DFT results

Rh2Si(100) surface (space group Pnma), 10.7 Å film by LDA => electron work function 4.78 eV
SrCaNiZn (space group R3m), neutral Ca antisite on the Zn site, 28-atom cell, from the pure elements by r²SCAN => formation enthalpy 1.72 eV
TaWMo2(010) surface (space group Immm), 11.2 Å film by EAM (force field) => surface formation energy 2.27 J/m2
Ti5In(10-10) surface (space group P-62m), 8.7 Å film by r2SCAN+SOC (remark: doubtful: it includes the strain energy of another functional's geometry) => surface formation energy 2.24 J/m2
HfZr2Se2Te4 (space group Cm) by HSE06+D3(BJ) (remark: doubtful: it includes the strain energy of another functional's geometry) => formation energy -1.17 eV/atom
PtCu3(100) surface (space group I4/mmm), 5.6 Å film by WC => electron work function 4.85 eV
CdTe(001) surface (space group Pnma), 11.5 Å film by TPSS => ionization energy 5.40 eV [lab value: CdTe (phase not stated): ionisation energy 5.78 eV (p-type, quoted as hole affinity)]
Mg4La2RhAg (space group Amm2), neutral La vacancy (17-fold site), 32-atom cell by HSE06 => density of states within about 0.4 eV of the Fermi energy 0.537 states/eV per atom
Cu17In2 (space group R-3m), Ni atom occupying a Cu lattice site (14-fold site), 1 in 34 by r2SCAN+rVV10 (remark: doubtful: it includes the strain energy of another functional's geometry) => substitution energy E_sub 0.07 eV
Ti3Ni4Ge2SnSi (space group Imm2) by SevenNet-l3i5 (machine-learned potential) => average volume per atom 14.5 Å³/atom
famatinite Cu3SbS4 (space group I-42m), Ga substituting for Cu (site 2 of 2), 1 in 12 by r²SCAN => lattice parameter along the a axis 5.421 Å, cell length c 10.79 Å, average bond length at the dopant site (4 nearest neighbors) 2.314 Å, change in average atomic volume 2.381 %
TaW2B4 (space group Immm), (100) surface, 7.7 Å film by rev-vdW-DF2 => electron work function 4.88 eV